First-principles data

Formula & System & Method & Remark & Nearest-neighbour distance from Sn [angstrom] \\
\hline
extra Sn atom in H-free amorphous silicon oxycarbide with 9% C & charge +2, mean over cells' lowest sites & DFT (r2SCAN) & this method missed its lab check; the glass is a bond-switching model & 2.07 \\